DFT results

Compound  Space group  Case  Method  Remark  Result
CaScCuTe3  P21/m  -  DFT-HSE06  doubtful: it includes the strain energy of another functional's geometry  formation energy -1.3 eV/atom
Ca2HgZnTe4  R3m, no. 160  -  PET-MAD-S 1.6 (machine-learned potential)  -  lowest optical phonon at the zone centre (negative if imaginary) -25.19 cm⁻¹
Pt2AgAu5  I4/mmm, no. 139  -  DFT-HSE06  -  bulk modulus 164 GPa
Ag2CdHfSe2Te2  Fmm2, no. 42  -  DFT-r2SCAN  -  hole mass (harmonic mean over directions) 0.662 m_e
Ga5Al3N6As2  P3m1, no. 156  -  DFT-HSE06  -  volume 13 Å³/atom
Mg5SSe4  I4/mmm, no. 139  -  DFT-HSE06  -  formation energy -1.4 eV/atom
K2PbHfTe4  P2/m  at 1.5 GPa  DFT-HSE06  -  longest distance from Hf to its first shell of neighbours 2.944 Å; change in volume -4.643 %
BaB2PbO6  R-3, no. 148  (10-10) in-plane biaxial strain of +3%, no out-of-plane cell relaxation  DFT-r2SCAN  -  lowest optical phonon at the zone centre (negative if imaginary) 70.47 cm⁻¹; mean electronic relative permittivity 3.638; long-wavelength refractive index (mean over directions) 1.907